Computed values

Task: estimate the rSCAN result for a 2D sheet of SnTiSe4 (ε_biax = +4% in plane).
Answer: work function 6.26 eV

Task: estimate the GGA-PBEsol result for HfMoN2 in P-6m2 (+0.75% shear strain between [11-20] and [0001]).
Answer: mean nearest-neighbor separation 2.183 Å, distance from hafnium to the closest atom in its first coordination shell 2.283 Å and maximum distance from Hf to its first-shell neighbors 2.300 Å